Simulation summary

Formula & Symmetry & Functional & Result & experimental value \\
\hline
RbBr & P6$_{3}$/mmc & r2SCAN+rVV10 & calculated density 3.43 g cm⁻³; E$_{compound}$ − E$_{competing}$ phases 28 meV atom⁻¹; cohesive energy 3.11 eV per atom & RbBr (Fm-3m): density 3.35 g/cm³ (single crystal, 300 K), cohesive energy 584 kJ/mol (heats of formation) \\
NaCrSi$_{2}$O$_{6}$ pyroxene & - & r2SCAN+rVV10 & calculated density 3.63 g cm⁻³; E$_{compound}$ − E$_{competing}$ phases -42 meV atom⁻¹; cohesive energy 5.98 eV per atom & density 3.6 g/cm³ (kosmochlor, given as specific gravity) \\
NaMnCd$_{3}$P$_{3}$ & R3m & r2SCAN+rVV10 & calculated density 4.91 g cm⁻³; cohesive energy 2.72 eV per atom & - \\
NaCoPO$_{4}$ & Pc & PBE & calculated density 2.90 g cm⁻³; E$_{compound}$ − E$_{competing}$ phases 12 meV atom⁻¹; cohesive energy 4.97 eV per atom & - \\
Tl$_{3}$BiS$_{3}$ & R3m & r2SCAN+rVV10 & calculated density 7.81 g cm⁻³; E$_{compound}$ − E$_{competing}$ phases 54 meV atom⁻¹; cohesive energy 3.11 eV per atom & - \\
Na$_{2}$FeO$_{3}$ & Cc & r2SCAN+U & calculated density 3.60 g cm⁻³ & - \\
Mn$_{2}$Fe$_{6}$O$_{11}$ & C2/m & r²SCAN & calculated density 5.03 g cm⁻³; E$_{compound}$ − E$_{competing}$ phases 65 meV atom⁻¹; cohesive energy 5.16 eV per atom; Fermi-level density of states 0.22 per eV per atom & - \\
CsNbI3 & P63/mmc & r2SCAN+rVV10 & calculated density 5.27 g cm⁻³; E$_{compound}$ − E$_{competing}$ phases 101 meV atom⁻¹; cohesive energy 3.37 eV per atom & - \\
Cs$_{3}$NO$_{4}$ & P$\bar{4}$3m & r²SCAN & calculated density 4.47 g cm⁻³; E$_{compound}$ − E$_{competing}$ phases 206 meV atom⁻¹; cohesive energy 3.17 eV per atom & - \\
LaZn$_{3}$As$_{3}$ & P6$_{3}$/mmc & PBE & calculated density 5.77 g cm⁻³; E$_{compound}$ − E$_{competing}$ phases -29 meV atom⁻¹; cohesive energy 2.93 eV per atom & - \\
zircon-type YbPO$_{4}$ & - & r²SCAN & calculated density 6.39 g cm⁻³; E$_{compound}$ − E$_{competing}$ phases -162 meV atom⁻¹; cohesive energy 5.87 eV per atom & - \\
AgNiF$_{3}$ & R$\bar{3}$ & r2SCAN+U & calculated density 5.52 g cm⁻³; E$_{compound}$ − E$_{competing}$ phases 32 meV atom⁻¹ & - \\
orthorhombic YCoO$_{3}$ & - & PBE & calculated density 6.21 g cm⁻³; E$_{compound}$ − E$_{competing}$ phases 25 meV atom⁻¹; cohesive energy 6.00 eV per atom & - \\
PoSeS & Cm & r2SCAN+D4 & calculated density 6.21 g cm⁻³; E$_{compound}$ − E$_{competing}$ phases 79 meV atom⁻¹ & - \\
Lu$_{2}$Si$_{2}$O$_{7}$ & C2/m & r²SCAN & calculated density 6.24 g cm⁻³; E$_{compound}$ − E$_{competing}$ phases -28 meV atom⁻¹; cohesive energy 6.93 eV per atom & density 6.23 g/cm³ (thortveitite type, monoclinic) \\
SrPtBiH & P3m1 & PBE & calculated density 9.12 g cm⁻³; E$_{compound}$ − E$_{competing}$ phases 40 meV atom⁻¹; cohesive energy 3.56 eV per atom; Fermi-level density of states 0.42 per eV per atom & - \\
LiAgF$_{6}$ & R$\bar{3}$ & r²SCAN & calculated density 4.00 g cm⁻³; E$_{compound}$ − E$_{competing}$ phases -13 meV atom⁻¹; cohesive energy 2.66 eV per atom & - \\
double perovskite La$_{2}$FeCrO$_{6}$ & P2$_{1}$/c & r2SCAN+U & calculated density 6.65 g cm⁻³; E$_{compound}$ − E$_{competing}$ phases 9 meV atom⁻¹ & - \\
Mg2NiH6 & Fm-3m & PBE & calculated density 2.88 g cm⁻³; E$_{compound}$ − E$_{competing}$ phases 116 meV atom⁻¹; cohesive energy 2.45 eV per atom; Fermi-level density of states 0.13 per eV per atom & - \\
CsFeSeO$_{4}$ & C2 & PBE & calculated density 3.66 g cm⁻³; E$_{compound}$ − E$_{competing}$ phases 40 meV atom⁻¹; cohesive energy 4.19 eV per atom & - \\
BaFeF$_{5}$ & P2$_{1}$ & r²SCAN & calculated density 4.85 g cm⁻³; E$_{compound}$ − E$_{competing}$ phases -14 meV atom⁻¹; cohesive energy 4.93 eV per atom & BaFeF5 (phase not stated): density 4.49 g/cm³ (tetragonal, directly measured density) \\
BeSe$_{2}$O$_{5}$ & C2/c & r2SCAN+rVV10 & calculated density 3.55 g cm⁻³; cohesive energy 4.23 eV per atom & - \\
LaGdI5Br & P1 & r2SCAN+rVV10 & calculated density 4.76 g cm⁻³; E$_{compound}$ − E$_{competing}$ phases 47 meV atom⁻¹; cohesive energy 3.88 eV per atom & - \\
SrHgF$_{4}$ & Pmc2$_{1}$ & r2SCAN+rVV10 & calculated density 7.44 g cm⁻³; E$_{compound}$ − E$_{competing}$ phases 7 meV atom⁻¹; cohesive energy 4.00 eV per atom & - \\